First-principles data

Crystal & Symmetry & Case & Method & Remark & Result \\
\hline
Ag & Fm-3m & Cr on Ag's site next to a vacancy of Ag, in the lowest form on its migration path & r2SCAN meta-GGA & a rival form or path lies close; the same calculation in PBEsol missed its lab check & lowest principal value of the force dipole tensor (positive when it dilates the crystal) -4.1 eV; intermediate eigenvalue of the elastic dipole tensor (positive for lattice expansion) -4.0 eV; P$_1$ (elastic dipole principal values ordered P$_1$ ≥ P$_2$ ≥ P$_3$, positive for dilatation of the crystal) -4.0 eV \\
TS for In-N bond rupture in In(NH$_2$)$_2$(NH$_3$)-NHIn(NH$_2$)$_2$(NH$_3$) (cluster model of InN) by aqueous OH⁻ & - & 3 further explicit waters, etchant at 1 mol/L, hydrolysis; at this point: In-N breaks & ωB97M-V/SMD//B3LYP-D4 & - & Wiberg bond index of the In–N bond to the leaving group 0.11; IAO charge on the central In atom 1.41 e; IAO charge q(N) of the leaving atom -1.04 e \\
Rh(CO)$_2$(ads) → Rh(CO)(ads) + CO(ads) on RhAl(110) (Al/Rh termination, Al precoverage 11.9 nm⁻²) & - & surface cell area 1.01 nm² & optB88-vdW//rev-vdW-DF2 & this method puts whole depositions too far uphill; the surface itself rearranges & energy of reaction with all species adsorbed separately -0.33 eV \\
perovskite-type SrTiO$_3$ in which sodium replaces 1 of the strontium atoms and niobium replaces 1 of the titanium atoms in 8 formula units & - & single SQS realization, lattice and atoms fully relaxed at zero pressure, Cm, axes a$_{pc}$ ≤ b$_{pc}$ ≤ c$_{pc}$ & DFT-LDA & not checked against measurements; the cell is polar, so this may be a frozen ferroelectric's response; omits the quantum motion that keeps real SrTiO3 non-polar; includes local shifts around the defects & ionic polarization calculated from formal charges 11.4 μC cm⁻² \\
ZrSSe/GaSe van der Waals bilayer in AbbA BaC stacking, upper ZrSSe layer with Se facing GaSe, S facing vacuum and Zr in between & - & stacking sequence read from the bottom up, capital letters denote anions, lattice-matched by strain & DFT-LDA & not checked against measurements & distance from the top atomic plane of the lower layer to the bottom atomic plane of the upper layer 3.074 Å; ΔV (top vacuum − bottom vacuum) 6.3 mV; interlayer shear mode (SM) frequency for rigid layers 12.0 cm⁻¹; LB mode frequency (rigid-layer approximation) 31.0 cm⁻¹ \\
clean monoclinic ZrO$_2$($\bar{1}$11) surface & - & F atom (bonded to 2 Zr of the surface) of the adsorbed product of the step WF5* → WF4* + F* (earlier: WF6 dissociates at its bond to F), surface coverage 0.75 nm⁻² & PBEsol ΔSCF on r2SCAN+rVV10 geometries & not checked against measurements; the product may have lower forms & ΔBE(F 1s) vs. F bonded to W in WF$_6$(g) -3.30 eV \\
HfZrO$_4$ & Pc & hafnium-site strontium (SrHf), spin magnetic moments of 0 and 1 μB in charge states 0 and -1, respectively & HSE06 hybrid DFT & one charge is never the lowest (negative U) & generalized coordinate change ΔQ, charge states 0/-1 6.85 amu^½ Å; ΔR$_{max}$ between charge states 0 and -1 0.48 Å \\
interstitial O near the a-Al$_2$O$_3$/a-In$_3$GaZn$_2$O$_8$ interface & - & d = 5.0 Å from interface 2 into a-Al$_2$O$_3$, first shell: 2 Al / 1 O (charge 0), 3 Al (charge -2) & HSE06 hybrid DFT & one site in one model; its depth differs with its charge; this method missed its lab check & isotropic 17O hyperfine parameter at the most spin-polarized atom in charge state -1 -41.6 MHz \\
amorphous HfO2 with 6.7 OH per nm² & - & band of the bend of OH bonded to two Hf (the 2nd highest in wavenumber of 6 such; 2 modes per cell), 1.2 nm² cell & r2SCAN+rVV10 & such values missed their lab check in r2SCAN+rVV10; one small patch, and a learned potential made the glass & ω$_{harm}$ (lowest mode of the band) 926 cm⁻¹; harmonic wavenumber of the highest mode in the band 956 cm⁻¹; harmonic IR band position for out-of-plane polarization 927 cm⁻¹; harmonic wavenumber for an electric field parallel to the surface 935 cm⁻¹ \\
AlN(10$\bar{1}$0) with one F on each top Al and one H on each top N & - & recoil ejection of F from the surface, PKA: outermost F with 1 F–Al bond to the surface, direction: outward normal, cell: 0.93 nm², temperature: 0 K & r2SCAN molecular dynamics & not checked against measurements & min. recoil energy required for ejection 7.84 eV; threshold recoil energy normalized to the frozen-atom removal energy 1.09 \\
amorphous In$_2$O$_3$ & - & O atom (bonded to 3 In at 2.07 to 2.16 Å), non-defective cell, melt-quench realization 7 & HSE06 on r2SCAN geometries & such values missed their lab check; a learned potential made the glass & nuclear quadrupole coupling constant C_Q of ¹⁷O 5.29 MHz \\
vapor-phase ligand metathesis of WO₂Cl₂ with SiH(CH₃)₃ giving WH(O)₂Cl and SiCl(CH₃)₃ & - & - & ωB97M-V//ωB97X-D3(BJ) & not checked against measurements & 298 K activation enthalpy for the singlet channel measured from the separated-reactant asymptote 70.8 kJ/mol \\
a-Si$_2$N$_2$O with coverages of 1.7 nm⁻² for NH$_2$, 3.4 nm⁻² for OH and 3.4 nm⁻² for NH & - & etch step (*NH)2(*O)Si(OH) + H2O(g) → (*NH)2Si(OH)2 + *OH (H2O breaking the Si-O back bond), 1.18 nm² slab cell, reaction at the Si with starting bonds of 1.62 and 1.66 Å to O and 1.70 and 1.73 Å to N, of which the 1.66 Å one is cleaved & HSE06-D3(BJ)//r2SCAN+rVV10 & its edge-sharing tetrahedra may be unusually reactive; one patch of a glass that a learned potential made; one site of one small amorphous model; the surface is metastable, as it has a lower form & theoretical electronic band gap of the product-adsorbed thin slab, with surface states included 5.21 eV \\
reaction Zr(CH3CH(CH2)CH3)Cp2Cl* + H* → ZrCp2Cl* + CH3CH(CH3)CH3* on Al-terminated D023-ZrAl3(110) & - & - & optB88-vdW//rev-vdW-DF2 & this method puts whole depositions too far uphill & energy of reaction with all species adsorbed separately -0.91 eV \\
amorphous Ga-Zn mixed oxide with a molar Ga-to-Zn ratio of 5:1 & - & O atom (neighbours Ga at 1.87 Å (which has 4 O), Ga at 1.95 Å (5 O), Ga at 2.00 Å (4 O); 1.79 Å from the defect) at an O vacancy with one H 2.9 Å away (charge 0; as H on metal; the missing O was bonded to 3 Ga; the metals nearest to the vacant site are Ga at 1.7 Å, Ga at 1.8 Å, Ga at 2.2 Å, Ga at 3.4 Å and Ga at 3.4 Å) & HSE06 on r2SCAN geometries & a learned potential made the glass; this form is never the stable one in HSE06 & spin-up minus spin-down s-electron count in the atomic PAW sphere 0.008 electrons; p-orbital spin population in the atom's PAW sphere 0.063 electrons \\
Si–Si bond rupture on H₂O attack in aqueous medium (silicon represented by the cluster SiH$_2$(SiH$_3$)–SiH$_3$) & - & neat H₂O, 4 added explicit H₂O, direct route other than the lowest-lying one located, no intermediate adduct & LC-ωPBE-D3(BJ)/SMD//B3LYP-D4 & this method missed its lab check & Gibbs energy of activation at 25 °C taken as the largest increase from the reactants or any preceding minimum 138.3 kJ/mol \\